{"formula": "CHCHC* → CHC* + CH* on Ru(10-15)", "xc": "rev-vdW-DF2", "transition-state C–C bond length for the bond being broken [Å]": 1.75, "magnitude of the TS imaginary frequency with the slab atoms held fixed [cm-1]": 297, "net charge on the adsorbate at the saddle point (Bader partitioning) [e]": -1.03, "ΔE_ZPE‡ for the forward reaction [eV]": -0.09}
{"formula": "the reaction CHCH2CCCH* → CH2CCCH* + CH* on Rh(211)", "xc": "rev-vdW-DF2", "transition-state C–C bond length for the bond being broken [Å]": 1.93, "magnitude of the TS imaginary frequency with the slab atoms held fixed [cm-1]": 396, "net charge on the adsorbate at the saddle point (Bader partitioning) [e]": -0.75, "ΔE_ZPE‡ for the forward reaction [eV]": -0.07}